Q: What does r2SCAN+U give for Ag5Co3F12 (P-62m) (remark: metallic, and in good metals electrons carry most of the heat)?
A: The B/G ratio is 3.76, the longitudinal acoustic velocity is 3.95 km/s, the transverse elastic wave velocity vt is 1.75 km/s, the average acoustic velocity is 1.98 km/s, the Debye temperature TD is 248 K and the minimal lattice thermal conductivity (k_min) is 0.74 W m-1 K-1.